Calculated properties

[ωB97M-V/SMD//B3LYP-D4 with 12 explicit outer waters] the aqueous equilibrium [TiO(SO4)(H2O)4] + HSO4⁻ + H⁺ ⇌ [Ti(SO4)2(H2O)4] + H2O, ligand, in any protonation state: sulfate (remark: not checked against measurements, and ωB97M-V/SMD's mean absolute error on binding constants is 1.8 log units): decimal logarithm of the equilibrium constant K at 25 °C = -4.1, standard reaction free energy ΔG° at 25 °C = 23.4 kJ/mol
[r2SCAN-D4/SMD//B3LYP-D4 with 12 explicit outer waters] displacement of 2 H2O from [Zr(OH)2(H2O)6]²⁺(aq) by C4H6O6(aq) to form [Zr(C4H4O6)(H2O)6]²⁺(aq), ligand, in any protonation state: L-tartrate (remark: not checked against measurements, and ωB97M-V/SMD's mean absolute error on binding constants is 1.8 log units): decimal logarithm of the equilibrium constant K at 25 °C = 8.4